Q: What does LDA give for Fe2Y2CGe2 [C2/m] (remark: doubtful: it includes the strain energy of another functional's geometry)?
A: The E_f is -0.8 eV/atom.

Task: estimate the vdW-DF2 result for AlCuNiHf [P-3m1] (remark: doubtful: it includes the strain energy of another functional's geometry).
Answer: E_f -0.4 eV/atom

Q: What does PBEsol give for Pb2ZnBa [I4/mmm]?
A: The E_f is -0.3 eV/atom.

Task: estimate the PBEsol result for Au3ZrS4 [P-43m].
Answer: E_f -0.4 eV/atom

Q: What does r2SCAN give for Al2CuIr4Mn [P4/mmm]?
A: The E_f is -0.6 eV/atom.

Task: estimate the LAK result for GaAlN2 [Cm] (remark: doubtful: it includes the strain energy of another functional's geometry).
Answer: E_f -1.1 eV/atom

Task: estimate the r2SCAN result for Ag3CeSb2 [P-3m1].
Answer: E_f -0.4 eV/atom

Q: What does LDA give for SnCdSeTe [Amm2] (remark: doubtful: it includes the strain energy of another functional's geometry)?
A: The E_f is -0.2 eV/atom.